DFT results

Formula; System; Functional; Remark; Thermochemical threshold E_th(0 K) [eV]
dipolar dissociation (DD) channel e⁻ + CF3O → F⁻ + [COF2]⁺ + e⁻ (gas phase); parent molecule: trifluoromethoxy radical; r2SCAN-D4//ωB97X-D3(BJ); not checked against measurements; 10.57
gas-phase dissociative ionization e⁻ + SbCl2(NMe2) → SbCl2 + NMe2⁺ + 2 e⁻; -; B2GP-PLYP-D3(BJ)//ωB97X-D3(BJ); "not checked against measurements; a ground state's spin is unsure; the ion is taken intact, though it has a lower isomer"; 11.25